With HISS, we obtain for the silicon-vacancy pair (Si_Hf–Vac_O) in baddeleyite-type hafnium oxide (O site with Hf coordination number 3 and average bond distance 2.08 Å, supercell moment 0 μB for charge -2, 1 μB for charge -3, metastable atomic arrangement for charge -2) (remark: it has rearranged away from the named sites; one charge is never the lowest (negative U); the host also self-traps holes; such values missed their lab check) a vertical emission energy if radiative (hole capture at charge -3) of 4.35 eV.
With PBE0-D3(BJ)//ωB97X-D3(BJ), we obtain for the protonolysis reaction PtClF(CO)2(g) + HF(g) → PtF2(CO)2(g) + HCl(g) (remark: the same calculation in ωB97M-V missed its lab check on activation energies) an activation enthalpy at 298 K (from separated reactants, singlet path) of 79.7 kJ/mol.
With LAK with a full core hole on r2SCAN geometries, we obtain for an O atom (neighbours In at 2.08 Å (which has 5 O), In at 2.12 Å (5 O), In at 2.12 Å (5 O); 2.68 Å from the defect) at an O vacancy (charge +2; the missing O was bonded to 3 In; nearest metals In at 2.4 Å, In at 2.6 Å, In at 2.8 Å, In at 2.8 Å and Ga at 2.9 Å) in amorphous indium-gallium oxide (3:1 In:Ga) (broadened by 1 eV, energy scale aligned to the experimental peak of ZnO) (remark: not checked against measurements; a learned potential made the glass) a peak cross-section of the O K-edge absorption (1st of 4 peaks) of 0.93 Mb, a peak cross-section of the O K-edge absorption (2nd of 4 peaks) of 0.63 Mb, a peak cross-section of the O K-edge absorption (3rd of 4 peaks) of 0.58 Mb and a peak cross-section of the O K-edge absorption (4th of 4 peaks) of 0.40 Mb.
With LDA, we obtain for anatase-structured TiO2–SnO2 ordered as a (001) superlattice (cation planes per layer: 1 and 1 alternating, stress: 0, space group: I-4m2, axes: ideal anatase cell, a ≤ b) (remark: the same calculation in r2SCAN+rVV10 missed its lab check) a soft-mode share of the ionic permittivity along a of 0.56 and a soft-mode share of the ionic permittivity along b of 0.56.
Calculations on those unreacted O-H bonds that were held in place (3 per cell) around the step O-Hf(C5H5)(OH)2* + H2O → O-Hf(OH)3* + CpH (earlier: HfCp(NMe2)3 binds at O-H and loses NMe2 as HNMe2, then H2O replaces the grafted group's NMe2 with OH, releasing HNMe2 (twice)) on hydroxylated α-cristobalite SiO2(101) (single silanols, 4.9 OH/nm²) (cell area 1.6 nm²) with finite-field PBEsol (remark: not checked against measurements; the product may have lower forms; each bond is taken as a local mode) yield a summed infrared intensity of their stretches (after the step, field normal to the surface) of 19 km/mol.
Calculations on chlorine-doped cubic SrTiO3 (space group Pm-3m), 1.23% O-site substitution, 6.2×10²⁰ cm⁻³ (without spin-orbit coupling, periodic arrangement of neutral dopant atoms, undoped bulk r2SCAN cell dimensions) with LAK on r2SCAN geometries (remark: not checked against measurements; forms that distort the whole host were lower) yield a shift of the valence band edge on doping (aligned at the host's cores) of -0.035 eV, a spectral weight kept by the valence band edge of 97 %, a share of the valence band edge on Cl of 0.3 %, a shift of the conduction band edge on doping (aligned at the host's cores) of 0.029 eV, a spectral weight kept by the conduction band edge of 97 % and a share of the conduction band edge on Cl of 0.2 %.
Calculations on an O atom (neighbours Ga at 1.84 Å (which has 5 O), Ga at 1.93 Å (5 O), Ga at 1.94 Å (5 O)) in amorphous Ga2O3 (defect-free, quenched sample 5) with r²SCAN (remark: not checked against measurements; a learned potential made the glass) yield an initial-state O 1s binding-energy shift (relative to its element's mean in the defect-free film) of -0.58 eV.
With GGA-PBEsol, we obtain for randomly placed Cu atoms on W sites in WC in P-6m2 (2.9 per 100 lattice sites, or 6% of the W sites) a density of states at the Fermi level of 0.22 states/(eV atom).
With HSE06 (relaxed in HSE06) + transition-state theory with r2SCAN prefactors, we obtain for a-In-Ga-Zn-O (In:Ga:Zn = 1:1:4) containing an H_i defect (number of atoms: 156, sample index: 1) (remark: a learned potential made the glass; the activation energy is too high, to judge by measurements) a log10 of the defect's diffusivity in cm²/s (charge +1, at 100 °C) of -15.4.
Calculations on Ta_3 on single-layer MoTe2 (energetically preferred 3D or upright adsorption geometry) with r2SCAN+rVV10 yield a shortest Ta-Ta distance within the cluster of 2.50 Å, a shortest distance to a surface Te atom of 2.65 Å, a net Bader charge on the cluster of 1.05 e, a net Hirshfeld spin moment on the cluster of 0.8 μB and an adhesion energy against the free cluster frozen in this shape (positive if bound) of 3.32 eV.
With HSE06 at r2SCAN's lattice, we obtain for the phosphorus-vacancy pair (P_N–Vac_N) in GaN (gallium nitride) (charge +1, C1 symmetry, local vibrational mode: the highest of 3, in a phonon gap) (remark: its lab check passed, but had no case like this) a harmonic wavenumber of 475 cm-1.
Calculations on the band of the torsion of CH3 bonded to C (mixed with the skeletal bend at N bonded to two C and Hf; skeletal bend at Hf bonded to three N and O; one mode per cell) at the reacting site after the step O-H* + Hf(NEtMe)4 → O-Hf(NEtMe)3* + HNEtMe on Ge(100)-(2×1), with one OH and one H on each dimer, and every OH on the same side of the row (1.3 nm² cell) with rev-vdW-DF2 (remark: not checked against measurements; the product may have lower forms) yield an infrared intensity (per cell, field normal to the surface) of 7.1 km/mol.
Calculations on H interstitial near the o-HfO2(100)/a-SiO2 interface (4.0 Å into the orthorhombic HfO2 from interface 2, bonded to 1 O at charge +1, bonded to 3 Hf at charge -1, Fermi level at the VBM of orthorhombic HfO2, against H2 molecules) with r²SCAN (remark: one site in one model; the H stays a proton, with its electrons on the stack's own atoms; not checked against measurements) yield a formation energy (charge 0) of 2.50 eV.
With DD-r2SCAN, we obtain for a vanadium dopant on a zirconium site in monoclinic zirconia in #14 (spin magnetic moments of 1 and 0 μB in charge states +2 and +1, respectively) (remark: the same atoms are lower as another defect; the host also self-traps holes; from an extrapolated curve; such barriers missed their lab check, and real ones can be far lower) a classical capture barrier from the configuration-coordinate curves (hole capture at charge +1) of 0.03 eV and a Marcus capture barrier (hole capture at charge +1) of 0.03 eV.
With r2SCAN+rVV10//rev-vdW-DF2, we obtain for the dissociation of adsorbed SiICH2CHCH2 into adsorbed SiCH2CHCH2 and I on Ni/Si-terminated NiSi(010) (b < a < c setting) (remark: not checked against measurements) a reaction energy (each species adsorbed separately) of -0.07 eV.
Calculations on Ta(NMe2)5 adsorbed on fluorinated rutile TiO2(110), with 5.2 terminal F and 5.2 bridging F per nm² (not dissociated, surface concentration 0.87E14 cm-2) with r2SCAN+rVV10 (remark: the gap nearly closes, so it's sensitive to the cell and method; the surface is metastable, as it has a lower form; at best metastable, as a reacted form is lower in r2SCAN+rVV10) yield a shortest nonbonded distance from adsorbate H to surface F of 2.13 Å, a largest change in Ta-N bond length on adsorption of 0.069 Å, a largest change in C-N bond length on adsorption of 0.016 Å and a largest change in C-H bond length on adsorption of -0.012 Å.
With optB88-vdW//rev-vdW-DF2, we obtain for the reaction Ru(acac)2(CO)2* → Ru(acac)(CO)2* + acac* on Ru(10-15) precovered with 1.2 acac per nm² (1.69 nm² cell, acac: acetylacetonate) (remark: the same calculation in rev-vdW-DF2 missed its lab check on clean surfaces' barriers; the clean surface was searched harder than the layer; DFT didn't follow the whole path; it binds differently on the clean surface; the clean surface's value is doubtful) an energy of the transition state less that on the clean surface, both relative to the gas of 0.82 eV.
Calculations on an ordered monolayer of the thiol C12H26S (R-SH → RS* + ½ H2, R = dodecyl) on unmodified titanium (0001) (2-molecule cell, 3.85 molecules/nm²) with rev-vdW-DF2 (remark: not checked against measurements; r2SCAN+rVV10's magnetism here may be an artefact) yield a work function of the uncoated surface of 4.56 eV.
With RPBE//rev-vdW-DF2, we obtain for the reaction CHCCHCHCC* → CCHCHCC* + CH* on Al-terminated D023-ZrAl3(110) (remark: not checked against measurements) a reaction energy (each species adsorbed separately) of 0.15 eV.
With HSE, we obtain for N on O's site next to Si on La's site in hexagonal La2O3 in P-3m1 (charge +3, spin 1/2, on the O site with 4 La at a mean 2.39 Å, about C1 symmetry, nucleus: Si with 3 O at 1.63 to 1.64 Å and 1 N at 1.82 Å, part of the defect, 1.82 Å from the atom with the most spin) (remark: the isotropic part lacks core polarization) a principal ²⁹Si hyperfine value (smallest in size) of 23.3 MHz, a principal ²⁹Si hyperfine value (middle in size) of 26.0 MHz and a principal ²⁹Si hyperfine value (largest in size) of 26.8 MHz.
Calculations on vacancy-assisted diffusion of substitutional gallium on scandium sites in cubic scandium oxide in #206 (path: the lowest for long-range travel, charge -3) with GGA-PBEsol (remark: a rival form or path lies close; not checked against measurements) yield a lowest principal value of the saddle's elastic dipole less the ground state's orientation average (positive if it expands the crystal) of -9.0 eV, a middle principal value of the saddle's elastic dipole less the ground state's orientation average (positive if it expands the crystal) of -2.4 eV and a highest principal value of the saddle's elastic dipole less the ground state's orientation average (positive if it expands the crystal) of 4.4 eV.
With GGA-PBEsol, we obtain for ZrO2:Si,Ce (3.12 and 3.12 cat%, respectively) in the monoclinic P21/c phase (σ = 0, single SQS configuration, Zr30SiCeO64) (remark: not checked against measurements) a shortest edge of the pseudocubic cell of 5.158 Å, a middle edge of the pseudocubic cell of 5.183 Å and a longest edge of the pseudocubic cell of 5.341 Å.
Calculations on the exit-channel complex of the gas-phase TiF4 + In(CH3)3 → Ti(CH3)F3 + In(CH3)2F ligand exchange (singlet spin state) with r2SCAN-D4//ωB97X-D3(BJ) (remark: not checked against measurements) yield an enthalpy at 298 K relative to the separated reactants of -61.7 kJ/mol.
Calculations on the gas-phase oxidative addition CoH(PF3)3 + SiH4 → CoH2(SiH3)(PF3)3 with ωB97M-V//ωB97X-D3(BJ) (remark: this method missed its lab check on transition metals' reaction enthalpies) yield a reaction enthalpy at 298 K of -116.7 kJ/mol, a Gibbs energy of reaction at 100 °C and 1 bar of -58.6 kJ/mol, a Gibbs energy of reaction at 200 °C and 1 bar of -43.0 kJ/mol, a Gibbs energy of reaction at 300 °C and 1 bar of -27.5 kJ/mol and a Gibbs energy of reaction at 400 °C and 1 bar of -12.2 kJ/mol.